DFT results

Q: What does BEEF-vdW give for a (101) slab of In4AuRh (P4/mmm) (14.8 Å thin film) (remark: doubtful)?
A: The density of states within about 0.2 eV of the Fermi energy is 0.492 states/eV per atom.

Q: What does r2SCAN give for a neutral Pd-on-Zn antisite (4-fold site) in Ba2PdZn3Ga4 (P-4m2) (30-atom cell)?
A: The mean outward relaxation of the nearest neighbours around the defect is -0.022 Å and the maximum displacement of a host atom from its unrelaxed position is 0.111 Å.

Task: estimate the HSE06 result for the (11-20) surface of ZrTiAs2 (P-3m1) (5.5 Å film).
Answer: density of states within about 0.2 eV of the Fermi energy 0.388 states/eV per atom

Task: estimate the r²SCAN+D3(BJ) result for a neutral vacant oxygen site (Vac_O) (next to 1 Si) in Cd4GeSiO8 (P2/m) (28 atoms per supercell, pure elements as reference) (remark: doubtful: it includes the strain energy of another functional's geometry).
Answer: energy of formation 4.42 eV

Q: What does PBEsol give for a (010) slab of Ga2S2Te (Cc) (6.9 Å thin film)?
A: The electron affinity χ is 4.48 eV.

Task: estimate the HSE06 result for Mg2Cd3S5 (R3m).
Answer: calculated largest gap near EF 2.691 eV and calculated occupied-unoccupied gap 2.691 eV

Q: What does PBEsol+D3(BJ) give for mercury incorporated on the antimony sublattice (Hg_Sb) in CuLa2SbS5 (Ima2) (1 in every 4 substituted) (remark: doubtful: it includes the strain energy of another functional's geometry)?
A: The ΔE_sub is 1.57 eV.

Task: estimate the PBEsol result for Ni4Cu4Ru (I4/mmm).
Answer: bulk modulus 207 GPa